DFT results

r²SCAN+SOC predicts that an Ar_i[0] center in ScRu2P2 (I4/mmm) (25-atom cell) has a DOS within ~0.4 eV of EF of 0.346 states/eV per atom.
r2SCAN meta-GGA predicts that a Pt_Pd center (10-fold site) in Pd2GeSi (P4mm) (1 in 16) has a lattice parameter a of 3.444 Å, a c of 5.054 Å, a doped-site bond distance d_avg, averaged over the 10 nearest neighbours of 2.728 Å and a lattice volume change on a per-atom basis of 0.173 %.
HSE06 hybrid DFT gives a Va_N[0] center (site 2 of 3) in Zr3Nb2MoN6 (P-6m2) (48-atom cell, from the pure elements) (remark: doubtful: it includes the strain energy of another functional's geometry) a defect formation enthalpy ΔHf of 3.10 eV.
DFT (PBEsol) gives Ag4Pd2InSb (Immm) a mean atomic volume of 17.5 Å3/atom.
AM05 gives a Ca_In[0] center in CaPd4In2Sn (R-3m) (32-atom cell) a DOS within ~0.4 eV of EF of 0.345 states/eV per atom.
r2SCAN meta-GGA predicts that RuPtNi2Si8 (P-1) has a lattice parameter a of 3.905 Å, a cell parameter along the b axis of 6.785 Å and a c of 6.818 Å.
HSE06 hybrid DFT predicts that a Ga_Al center (site 4 of 4) in TiAg2Al9 (P4/mmm) (2.78% Ga) has a DOS within ~0.4 eV of EF of 0.339 states/eV per atom.
DFT-LDA gives an Al_Sn center in SnGe6Se3Te4 (Cm) (1 in 4) (remark: doubtful: it includes the strain energy of another functional's geometry) a substitutional energy of 0.18 eV.
GW (G0W0@r²SCAN) predicts that ZrSnSe4 (Cmc21) has a calculated lowest direct bandgap of 1.163 eV.
optPBE-vdW gives CaAg8Zn4 (C2/m) a DOS within ~0.4 eV of EF of 0.342 states/eV per atom.
DFT-LDA predicts that ZrTiPd2 (P4/mmm) has a DOS within ~0.2 eV of EF of 0.939 states/eV per atom and a ⟨vF⟩ of 3.658 10⁵ m/s.
DFT (PBEsol) gives a Re_Hg center in wurtz-stannite Cu2HgSiS4 (1 in 4) (remark: doubtful: the cell isn't fully relaxed) a substitutional energy of 3.14 eV.
HSE06 hybrid DFT gives the (1 1 0) surface plane of Ba2CdAsBi (Cmc21) (9.1 Å film) a VBM depth below vacuum of 2.83 eV.
PBEsol+D3(BJ) gives the (100) surface of NaAgIn2Te4 (I-42m) (9.6 Å film) an electron affinity of 4.04 eV.
r2SCAN meta-GGA gives As substituting for Sb in CsNaCd2Sb2 (P-3m1) (1 in 8) a lattice parameter a of 4.834 Å, a doped-site bond distance d_avg, averaged over the 3 nearest neighbours of 2.747 Å and a lattice volume change on a per-atom basis of -1.449 %.
PBEsol+DMFT predicts that Co3Ni (Pm-3m) has a maximum long-time d-shell magnetic moment in the paramagnetic phase of 0.871 μ_B, a largest instantaneous d-shell moment m_inst of 1.633 μ_B and a ratio of the quasiparticle effective mass to the band mass of 2.423.